DFT results

- CoNiGa2 [Fm-3m]: r2SCAN+rVV10, for the best-conducting or the mean polarisation (remark: above a zero of ε1 at 1.63 eV that is too damped to count) first plasmon energy E_p (best-conducting or mean polarisation) 18.04 eV
- VRuRh₆Ir [Fmm2]: r2SCAN, for the best-conducting or the mean polarisation first plasmon energy E_p (best-conducting or mean polarisation) 9.45 eV
- In₃W₅O₁₅ [P4/mbm]: r2SCAN, for the best-conducting or the mean polarisation first plasmon energy E_p (best-conducting or mean polarisation) 1.81 eV
- KLiZnSbP [P4/nmm]: r2SCAN, for the best-conducting or the mean polarisation (remark: above a zero of ε1 at 2.21 eV that is too damped to count) first plasmon energy E_p (best-conducting or mean polarisation) 12.91 eV
- Ba₂CuTe₄ [P-4m2], wavelength: 633, thickness: 10: r2SCAN, for the best-conducting or the mean polarisation first plasmon energy E_p (best-conducting or mean polarisation) 2.21 eV
- Pr4BiPdTe3 [R3m]: r2SCAN+rVV10, for the best-conducting or the mean polarisation (remark: above a zero of ε1 at 1.49 eV that is too damped to count) first plasmon energy E_p (best-conducting or mean polarisation) 13.97 eV
- LiHg₂ [P6₂22]: r2SCAN, for the best-conducting or the mean polarisation first plasmon energy E_p (best-conducting or mean polarisation) 6.85 eV
- NiAs-type RhTe: r2SCAN, for the best-conducting or the mean polarisation (remark: above a zero of ε1 at 3.02 eV that is too damped to count) first plasmon energy E_p (best-conducting or mean polarisation) 7.03 eV
- ordered Sr₀.₅Ca₀.₅NiH₃ [P4/nmm]: r2SCAN, for the best-conducting or the mean polarisation first plasmon energy E_p (best-conducting or mean polarisation) 1.85 eV
- Mg2PdAgGeSb [R3m]: r2SCAN+rVV10, for the best-conducting or the mean polarisation first plasmon energy E_p (best-conducting or mean polarisation) 2.15 eV
- Bi₉Te [Pmma]: r2SCAN+rVV10, for the best-conducting or the mean polarisation first plasmon energy E_p (best-conducting or mean polarisation) 5.25 eV
- NaLi₂Ba₃Ag₂Po₂Te₆ [Cmm2]: r2SCAN+rVV10, for the best-conducting or the mean polarisation first plasmon energy E_p (best-conducting or mean polarisation) 2.07 eV